When (La, Li) co-doped CaTiO3 perovskite (1 La and 1 Li on Ca sites per 8 f.u.) (lowest in energy of the configurations tested, no applied stress, space group Pm, referred to pseudocubic axes a ≤ b ≤ c) is calculated with LDA (remark: not checked against measurements; the perovskite cell's tilts and polarity may come from its cation order; the cell is polar, so this may be a frozen ferroelectric's response; includes local shifts around the defects), the ionic polarization P_ion (nominal charges) is 18.0 μC cm⁻².

When the etch step (*Si)SiF3 + Cl2(g) → *SiCl + SiClF3(g) (Cl2 breaking the last Si-Si back bond; once the site has reacted with 2 F2) on F/Si(111) at a coverage of one F on every top-layer Si atom (in-plane cell area of 1.15 nm²) is calculated with r²SCAN+rVV10 (remark: an adsorbed atom starts beneath the surface; may include the relief of strain in an etched pit), the Δμ⊥ per cell (outward positive, post-step minus pre-step surface, any gas product gone) is 0.12 e Å.

We ran RPBE//rev-vdW-DF2 on SiHCl3* → SiHCl2* + Cl* over Ni-terminated δ-phase Ni2Si(100) (setting b < a < c) carrying 22.9 Ni atoms nm⁻² (A = 1.05 nm²) (remark: an adsorbed state may be short-lived; it may split as it lands; the saddle is mainly another motion than the bond's breaking) and found that its forward activation barrier from the adsorbed reactant is 0.42 eV.

When fluorine incorporated in place of oxygen in an amorphous oxide of In, Ga and Zn in the atomic ratio 1:1:2 (on a threefold-coordinated O site with Ga (1.84, 1.88 Å) and Zn (1.97 Å) neighbors in the pristine host) is calculated with r2SCAN (remark: a learned potential made the glass; not checked against measurements; one site in one model; includes a lasting rearrangement of the glass), the Fermi level, counted upwards from the conduction band minimum, at which the ion takes two electrons and parts into a neutral O vacancy and a distant ion (charge +1) is 0.73 eV.

When O_i near the SiO2/GaN(1-100) interface (5.4 Å into the GaN from interface 1, bonded to 4 Ga at charge +2, bonded to 1 Ga + 1 N at charge 0) is calculated with r2SCAN (remark: one site in one model; includes a wider rearrangement of the stack; the defect moves or rebonds away from this site; the same calculation in HSE06 missed its lab check), the effective correlation energy U for defect charge q = +1 is 0.19 eV.

We ran HSE06-D3(BJ)//r²SCAN+rVV10 on the reaction Hf(NH2)2* + 2 F* → Hf vacancy + HfF2(NH2)2(g) at a top Hf atom (originally bonded to 6 F; already out on the surface, 6.3 Å from its lattice site) on F-terminated m-HfO2(-111) (18.3 F nm⁻²) (on a reconstructed surface, cell area 1.31 nm²) (remark: not checked against measurements; the surface has many rebuilt forms, and lower ones may exist; the surface is metastable, as it has a lower form) and found that its E_des of the etch product is 3.24 eV.

We ran r2SCAN on the recoil ejection of HfBr2 from the surface of initially bare monoclinic HfO2(-111), then modified (O replaced by 2 Br: 3.1 per nm²) (kick along the outward normal to the group HfBr2 as a whole with ligands that it shared with its neighbours, which has 4 Hf-O and 3 Br-Hf bonds to the surface and whose Hf lies 2.50 Å below the highest atom, 1.31 nm² cell at 0 K) (remark: not checked against measurements) and found that its unrelaxed removal energy of neutral HfBr2 (all atoms fixed) is 19.05 eV.

We ran LAK on r²SCAN geometries on an O atom (bonded to 2 In, 1 Ga and 1 Zn; 3.30 Å from the defect) at interstitial H (charge -1; as H on metal; nearest metals In at 1.8 Å, In at 2.2 Å, In at 2.8 Å, Ga at 3.6 Å and In at 3.6 Å) in amorphous In-Ga-Zn oxide (In:Ga:Zn = 3:1:1) (remark: such values missed their lab check; a learned potential made the glass; the structure isn't a minimum in HSE06; usually not the lowest form at this charge; includes a lasting rearrangement of the glass) and found that its ¹⁷O C_Q is 2.10 MHz.

When the band of the Si-O stretch of OH bonded to Si (mixed with the bend of OH bonded to Si; motion of the slab's own bonds; the higher in wavenumber of 2 such; one mode per cell) at the reacting site before the step O-SiMe3* + SiH2(NEt2)2 → O-SiH2(NEt2)* + SiMe3(NEt2) (earlier: SiMe3(NMe2) binds at O-H and loses NMe2 as HNMe2) on low-cristobalite SiO2(101) (single-silanol coverage: 4.9 nm⁻²) (simulation cell of 1.6 nm²) is calculated with r²SCAN+rVV10 (remark: such values missed their lab check in r2SCAN+rVV10), the band position (harmonic approximation) is 952 cm-1.

We ran PBE0-D3(BJ)/SMD//B3LYP-D4 on F⁻-induced Ga–N bond scission in the GaN model cluster GaF2(H2O)-NHGa(OH)2(H2O) in water (3 additional explicit water molecules, 1 M etchant, pathway in which the metal first binds the incoming group) (remark: this method missed its lab check; the change with temperature is unreliable; the metal has fewer neighbors than in many solids, so may react far more easily than its film; the metal may hold too few waters; ωB97M-V's barriers on metals are below measured ones; forms with a further bridge, which can be much lower, were left out) and found that its decadic logarithm of the Eyring–Polanyi rate per bond in s⁻¹ at 80 °C with etchant at 1 mol dm⁻³ is 4.6.

When Ir incorporated on the Zr sublattice (Ir(Zr)) in monoclinic ZrO2 (charge 0, spin 1/2, about C1 symmetry, nucleus: Ir with 6 O at 1.94 to 2.12 Å, part of the defect and with the most spin) is calculated with HSE06, the local spin population from Voronoi analysis is 0.751 electrons, the net s-electron spin within the atom's projector augmented-wave sphere is 0.056 electrons, the p-projected spin magnetization within the atom's PAW sphere is 0.006 electrons, the d contribution to the site's PAW-sphere spin magnetisation is 0.736 electrons and the f component of the site's PAW-sphere spin magnetisation is 0.001 electrons.

We ran r²SCAN+rVV10 on a Si atom (in C4H12N2Si; bonded to 2 N, and to 2 O of the surface) of reacted SiH(NMe2)3 (split into C4H12N2Si (on Ga and O), H (on Ga) and C2H6N (on Ga)) on clean β-Ga2O3(010) surface (coverage = 0.73/nm2) (remark: the surface is metastable, as it has a lower form; other products may be lower) and found that its minimum bond distance r_min(Si–N) is 1.69 Å, its d_max(Si–N) is 1.81 Å, its min. Si-O bond length (to surface) is 1.63 Å, its maximum bond length r_max(Si–O_surf) is 1.64 Å and its vertical distance above the highest heavy atom of the adsorbate-free surface is 1.1 Å.

We ran HISS on a Sc–Sc defect pair (Sc(Si)–Sc(Si)) in 4H-SiC (both defects at cubic (k) sites of the Si sublattice, net magnetic moment 0 μB at q = 0 and 1 μB at q = -1, not the lowest-energy form but a metastable one at q = -1) (remark: the spin is unsure; may be a broken-symmetry spin state; such values missed their lab check) and found that its emission bandwidth at 0 K for electron capture by a center of charge 0 is 0.44 eV.

When a Si_3≡C• defect near the interface of SiO2 on the polar faces of 4H-SiC (0.8 Å into the 4H-SiC from interface 2, the C face, (000-1), of 4H-SiC against SiO2, total charge 0, reaction: C• + H2S → C-SH + H) is calculated with HSE06 + transition-state theory with a kT/h prefactor (remark: one path at one site in one model; the bonds that change differ from those named; not checked against measurements), the log10 kf (kf in s⁻¹, ZPE-corrected) at 125 °C is -11.7 and the log10 kf (kf in s⁻¹, ZPE-corrected) at 400 °C is -1.4.

When the reaction SiH4* → SiH3* + H* on Ni/Si-terminated NiSi(111) precovered with 0.6 iPr-dad per nm² (1.54 nm² cell, iPr-dad: 1,4-diisopropyl-1,4-diazabutadiene) is calculated with rev-vdW-DF2, the d(Si–H) at the transition state for the bond being cleaved is 2.01 Å, the absolute value of the transition-state imaginary frequency, frozen slab is 518 cm-1, the transition-state net Bader charge of the adsorbate is -0.05 e and the E_ZPE(TS) − E_ZPE(IS) is -0.05 eV.

We ran optB88-vdW//rev-vdW-DF2 on the reaction Ti(N(CH3)2)3(Cp)* → Ti(N(CH3)2)2(Cp)* + N(CH3)2* on Si-terminated C54-TiSi2(111) precovered with 4.4 I per nm² (1.82 nm² cell) (remark: the same calculation in rev-vdW-DF2 missed its lab check on clean surfaces' barriers; the layer rearranges into a higher form than its reference, and a lower one may exist) and found that its forward activation barrier from the adsorbed reactant is 0.86 eV and its saddle-point energy with respect to the gaseous reactant is 0.04 eV.

We ran ωB97M-V/C-PCM//B3LYP-D4 with no outer waters on the aqueous equilibrium [MoO(OH)3(H2O)] + H4SiO4 ⇌ [MoO(H3SiO4)(OH)2(H2O)2] (ligand, in any protonation state: silicate) (remark: not checked against measurements, and ωB97M-V/SMD's mean absolute error on binding constants is 9.3 log units) and found that its logarithm of the equilibrium constant (log_10 K) at 25 °C is 1.6.

We ran PBE0-D3(BJ)//ωB97X-D3(BJ) on the formation of Ta(CH2)(CH3)2Cl2 and CH4 from Ta(CH3)3Cl2 and CH3 via gas-phase abstraction (remark: the same calculation in ωB97M-V missed its lab check on transition metals' reaction enthalpies) and found that its ΔH of reaction at 298 K is -33.8 kJ/mol.

We ran one-shot HSE06 on r²SCAN+rVV10 orbitals and geometries on a free-standing (110) film of 6 cation layers cut from rutile (P42/mnm) SnO2 (2×1 cell, bare, doped with 2 N for O and 1 O vacancy per 43 Å² cell, dopants in the outermost cation layer) (remark: the same calculation in r2SCAN+rVV10 missed its lab check) and found that its seg. energy w.r.t. film centre (negative = favourable) is -1.169 eV per N.

When Au on Hf's site in amorphous Hf41Si11N48 (mean over sites) is calculated with RPBE on r²SCAN geometries (remark: not checked against measurements; a learned potential made the glass; some hops end in hardly any well; sites were chosen for an easy hop of the host's atom), the activation barrier for a jump into an adjacent vacant Hf site is 0.61 eV.

We ran transition-state theory on HSE06-D3(BJ)//r²SCAN+rVV10 on the ligand transfer O* + COF2 → O-COF* + F*, which hands F to a top Al atom (originally bonded to 3 O) on bare a-Al2O3 (cell area 1.11 nm²) (remark: not checked against measurements; a higher saddle may lie on the way; one patch of a glass that a learned potential made; the saddle covers only a later part of the step) and found that its base-10 logarithm of the forward rate constant in s⁻¹ at 150 °C, with the adsorbed state as the initial state is 7.4, its base-10 logarithm of the forward rate constant in s⁻¹ at 250 °C, with the adsorbed state as the initial state is 8.3 and its base-10 logarithm of the forward rate constant in s⁻¹ at 350 °C, with the adsorbed state as the initial state is 9.0.

We ran DD-PBE0 on r²SCAN geometries on an Pt atom inserted into amorphous InGaZnO4 (q = +2 e, averaged over the simulation cells) (remark: not checked against measurements; a learned potential made the glass) and found that its activation barrier for moving 10 Å from the ground-state site is 3.33 eV.

When polar orthorhombic (Pca21) ZrO2 with Zn on 3.12% of the cation sites and compensating vacancies on 1.56% of the O sites ((001) film at -2% biaxial strain, one quasi-random Zr31ZnO63 cell, uniform polarization reversal with the polar and spacer layers swapping roles) is calculated with r2SCAN (remark: the same calculation in r2SCAN+rVV10 missed its lab check; real films switch at far lower fields), the intrinsic coercive field from max. dE/dP along the path, forward switching is 9.3 MV/cm and the intrinsic coercive field for backward switching, from the steepest slope of the energy path is 7.1 MV/cm.

When a N–Sc defect pair (N(i)–Sc(Al)) in AlN (charge +1, spin 1, about Cs symmetry, nucleus: Al with 4 N at 1.83 to 1.86 Å, 1.83 Å from the atom with the most spin) is calculated with PBEsol on HSE06 geometries (remark: the isotropic part lacks core polarization), the isotropic ²⁷Al HFCC is 13.9 MHz and the ²⁷Al anisotropic hyperfine constant b (A∥ = a + 2b) is 4.57 MHz.

We ran PBEsol on a single Sn adatom on diamond(111):H with every top C atom bearing one H (remark: the same calculation in r2SCAN+rVV10 missed its lab check on metal adatoms) and found that its energy change on adsorbing an isolated atom on the surface (negative if bound) is -0.401 eV.

We ran PW6B95-D3(BJ)//ωB97X-D3(BJ) on the gas-phase reaction Ta(NH2)I4 + NH3 → Ta(NH2)2I3 + HI (remark: the same calculation in ωB97M-V missed its lab check on activation energies) and found that its H(TS) − ΣH(isolated starting reactants) at 298 K for step 1 of 2 on the singlet path is 10.7 kJ/mol.

We ran HSE06 on missing O atom with F added, near the boundary of amorphous Al2O3 on amorphous SiO2 (0.5 Å into the a-SiO2 from interface 1) (remark: one site in one model; shallow levels aren't counted; includes a wider rearrangement of the stack) and found that its energetically favored charge state with the Fermi level at the top of the valence band of amorphous Al2O3 is 1 e and its q at EF = E_CBM of amorphous Al2O3 is -1 e.

We ran RPBE on In at the coincidence interface of Mo(110) with Ru(0001) (one solute atom per 1.05 nm², matched at 15:16 surface cells, rotated by 24.7°, Ru strained by 3% and 0.9%) (remark: the same calculation in r2SCAN missed its lab check; an idealized interface, with no sites tried inside the Ru) and found that its change in Griffith work of interfacial separation per solute atom (Rice-Wang, negative if embrittling), solute on the ruthenium fracture surface is -1.48 eV.

We ran r²SCAN+rVV10 on Ge(110), with one H on each top Ge atom, after adsorbing 4.4 HCl per nm² (1.36 nm² cell) (remark: a rebuilt layer, which a real surface needn't reach; from a provisional projection) and found that its ⟨ICOHP⟩ of H–Ge bonds, added H bound to 1 Ge is -6.09 eV and its mean hydrogen–germanium bond order (ICOBI) for added hydrogen bound to 1 Ge is 0.92.

We ran G0W0@ωB97X-D3(BJ)//ωB97X-D3(BJ) on gaseous Ni(CO)3(SMe2) (name: tricarbonyl(dimethyl sulfide)nickel) (remark: not checked against measurements) and found that its BE of occupied level 1 (levels counted from the highest, degeneracies grouped) is 7.6 eV, its BE of occupied level 2 (levels counted from the highest, degeneracies grouped) is 7.7 eV, its BE of occupied level 3 (levels counted from the highest, degeneracies grouped) is 8.5 eV, its BE of occupied level 4 (levels counted from the highest, degeneracies grouped) is 8.6 eV, its BE of occupied level 5 (levels counted from the highest, degeneracies grouped) is 10.0 eV and its BE of occupied level 6 (levels counted from the highest, degeneracies grouped) is 12.3 eV.

We ran harmonic transition-state theory on RPBE//rev-vdW-DF2 on the reaction Ni(CH2CHCH2)(Cp)* → Ni(CH2CCH2)(Cp)* + H* on Si-terminated NiSi2(111) precovered with 7.8 Cl per nm² (A = 1.15 nm²) (remark: the surface itself rearranges; the layer rearranges into a higher form than its reference, and a lower one may exist; may be too fast, as any rise to the separated fragments isn't counted) and found that its log10 of the forward rate constant in s⁻¹ at 200 °C is -32.0, its log10 of the forward rate constant in s⁻¹ at 300 °C is -24.3, its log10 of the forward rate constant in s⁻¹ at 400 °C is -19.0 and its log10 of the reactive sticking probability at 300 °C, assuming no blocking by the layer is -41.6.

When an In atom (bonded to 5 O at 2.01 to 2.35 Å) in amorphous mixed oxide of indium, gallium and zinc in the atomic proportions 3:2:1 (defect-free, melt-quenched sample 4) is calculated with HSE06 on r²SCAN geometries (remark: such values missed their lab check, which had only other elements; a learned potential made the glass), the C_Q(¹¹⁵In) is 92 MHz.